Compound	Space group	Theory	Result
AgAl8	I4/mmm, No. 139	linear response in r2SCAN	electron-phonon coupling λ 0.39
Ni4Al3Ge	R3	r²SCAN	volume 12.1 Å³/atom
Zr3Al	I4/mmm, No. 139	phonons alone in r2SCAN, at 300 K	mean free path of electrons at 300 K in r2SCAN, with any correction for spin-orbit coupling 2.7 nm; phonon-limited resistivity at 300 K in r2SCAN, with any correction for spin-orbit coupling 52.38 μΩ cm
La2GaN3	C2/c, No. 15	G0W0 with spin-orbit coupling	calculated band gap 2.61 eV